DFT results

DFT (r2SCAN) predicts that Sr3La3Au4 (Amm2) has an interband ε2 at 3 eV of 3.6 and an interband ε2 at 5 eV of 6.9. r²SCAN+rVV10 predicts that LaSn₂Sb (P4/mmm, tetragonal) has an interband ε2 at 3 eV of 13 and an interband ε2 at 5 eV of 5.5. DFT (r2SCAN) predicts that palladseite (Pd₁₇Se₁₅) has an interband ε2 at 3 eV of 11 and an interband ε2 at 5 eV of 5.8. DFT (r2SCAN) predicts that Mg₂AuZn (P4/mmm, tetragonal) has an interband ε2 at 3 eV of 3.4 and an interband ε2 at 5 eV of 2.4. DFT (r2SCAN) gives Sr₃PdIn₃Sn₂ (P-62m, hexagonal) an interband ε2 at 0.5 eV of 19, an interband ε2 at 0.75 eV of 21, an interband ε2 at 1 eV of 30, an interband ε2 at 1.25 eV of 35, an interband ε2 at 1.5 eV of 25 and an interband ε2 at 2 eV of 20. DFT (r2SCAN) predicts that CaPt₂Sn (P6₃/mmc, hexagonal) has an interband ε2 at 0.5 eV of 73, an interband ε2 at 0.75 eV of 39, an interband ε2 at 1 eV of 18, an interband ε2 at 1.25 eV of 13, an interband ε2 at 1.5 eV of 11 and an interband ε2 at 2 eV of 11. DFT (r2SCAN) predicts that Y₅PdGa₂ (Pbam, orthorhombic) has an interband ε2 at 0.5 eV of 61, an interband ε2 at 0.75 eV of 42, an interband ε2 at 1 eV of 35, an interband ε2 at 1.25 eV of 27, an interband ε2 at 1.5 eV of 21 and an interband ε2 at 2 eV of 15. DFT (r2SCAN) gives Ti₃Ni₄P₄ (Pm, monoclinic) an interband ε2 at 3 eV of 14 and an interband ε2 at 5 eV of 8.5. DFT (r2SCAN) predicts that Zr₆TiSb₂ (P-62m, hexagonal) has an interband ε2 at 0.5 eV of 62, an interband ε2 at 0.75 eV of 59, an interband ε2 at 1 eV of 47, an interband ε2 at 1.25 eV of 32, an interband ε2 at 1.5 eV of 32 and an interband ε2 at 2 eV of 23. DFT (r2SCAN) predicts that Ba₃PdIn₃Sn₂ (P-62m, hexagonal) has an interband ε2 at 3 eV of 10 and an interband ε2 at 5 eV of 5.6. DFT (r2SCAN) predicts that UAsS (P4/nmm, tetragonal) has an interband ε2 at 0.5 eV of 24, an interband ε2 at 0.75 eV of 33, an interband ε2 at 1 eV of 27, an interband ε2 at 1.25 eV of 17, an interband ε2 at 1.5 eV of 13 and an interband ε2 at 2 eV of 6.4. DFT (r2SCAN) predicts that Mg₈PtIn₅ (I-4m2, tetragonal) has an interband ε2 at 3 eV of 8.2 and an interband ε2 at 5 eV of 2.2. DFT (r2SCAN) predicts that Sr₄PdPt (I4₁/amd, tetragonal) has an interband ε2 at 0.5 eV of 38, an interband ε2 at 0.75 eV of 30, an interband ε2 at 1 eV of 27, an interband ε2 at 1.25 eV of 28, an interband ε2 at 1.5 eV of 26 and an interband ε2 at 2 eV of 12. DFT (r2SCAN) gives HfNbIr₆ (P4/mmm, tetragonal) an interband ε2 at 3 eV of 29 and an interband ε2 at 5 eV of 13. DFT (r2SCAN) gives CaZn2Sn2 (P21/m) an interband ε2 at 3 eV of 23 and an interband ε2 at 5 eV of 4.9. DFT (r2SCAN) gives Sc5FeCu4 (P4/mmm) an interband ε2 at 3 eV of 8.7 and an interband ε2 at 5 eV of 7.7.